LDA predicts that Al2NSc6 (Fm-3m) (compare: mixture) has a V_0 (LDA) of 18.17 A^3/atom, a LDA formation energy of -0.801 eV atom⁻¹ and a maximum atomic moment m_max within the LDA of 0.00 μ_B.
LDA gives O10Zr9 (C2) (compare: mixture) a V_0 (LDA) of 11.95 A^3/atom and a LDA formation energy of -3.144 eV atom⁻¹.